Crystal  Space group  Theory  Result
MoCr₂V₂  Amm2  MACE-MPA-0 (machine-learned potential)  G_Hill 87.67 GPa; E_VRH 236.6 GPa; highest zone-center phonon frequency of the computed cell 311.9 1/cm; mixing energy relative to V₂Cr₃ and V₂Mo₃ in the I4/mmm structure 33.27 meV per atom; Poisson's ratio from the Hill-averaged bulk and shear moduli 0.349; aggregate compressional wave velocity V_P 7.066 km/s
AlIrRuHf  F-43m  vdW-DF2  G_Hill 94.01 GPa; E_VRH 241.1 GPa; elastic stiffness constant C11 319.3 GPa; elastic stiffness constant C12 117.2 GPa; elastic stiffness constant C44 89.59 GPa; Poisson's ratio from the Hill-averaged bulk and shear moduli 0.282